Simulation summary

According to rev-vdW-DF2//r2SCAN+rVV10, the etch step (*Ge)2(*GeH)Ge(SH) + HF(g) + HF(g) → (*Ge)2(*GeH)GeF + HF(g) + H2S(g) (HF replacing SH, with a second HF as the proton's relay) on (2×1)-reconstructed Ge(100) with SH/H-capped dimers (one of each per dimer), every SH on the same side of the row (at the site Ge, initially S at 2.26 Å and Ge at 2.45, 2.46, 2.50 Å, surface cell of 1.28 nm²) (remark: not checked against measurements) has a joint adsorption energy of both molecules prior to reaction, with negative values for bound states of -0.90 eV.

At the rev-vdW-DF2//r2SCAN+rVV10 level, the etch step (*N)3Si(NH2) + HF(g) + NH3(g) → (*N)2SiF(NH2) + *NH + NH3(g) (HF breaking the Si-N back bond, with NH3 as the proton's relay) on β-Si3N4(10-10) (NH2: 4.5 nm⁻², NH: 4.5 nm⁻²) (cell area 1.32 nm²) (remark: not checked against measurements) shows a simultaneous adsorption energy of both reactant molecules (below zero when bound) of -1.43 eV, a ΣE(isolated products) − ΣE(isolated reactants) of -0.48 eV and an energy of reaction for the most favourable site examined, with reactants and products at infinite separation of -0.77 eV.

At the rev-vdW-DF2//r2SCAN+rVV10 level, the etch step (*O)3Si(OH) + HF(g) + NH3(g) → (*O)2SiF(OH) + *OH + NH3(g) (HF breaking the Si-O back bond, with NH3 as the proton's relay) on α-cristobalite SiO2(101) with 4.9 Q3 silanols per nm² (1.63 nm² supercell) (remark: not checked against measurements; a proton is already shared or passed in the adsorbed state; other bonds change too) shows a joint adsorption energy of both molecules prior to reaction, with negative values for bound states of -1.81 eV.

According to rev-vdW-DF2//r2SCAN+rVV10, the etch step *GaF + *NH + HF(g) + HF(g) → *GaF-F + *NH-H + HF(g) (HF splitting its H-F bond over GaF and NH, with a second HF as the proton's relay) on GaN(10-10) with all outermost Ga and N atoms singly capped by F and H respectively (cell area 0.99 nm²) (remark: not checked against measurements) has a simultaneous adsorption energy of both reactant molecules (below zero when bound) of -1.01 eV, a ΣE(isolated products) − ΣE(isolated reactants) of 1.35 eV, an energy of reaction for the most favourable site examined, with reactants and products at infinite separation of 0.89 eV and a ΔE_rxn from isolated reactants to adsorbed products (before desorption) of 0.89 eV.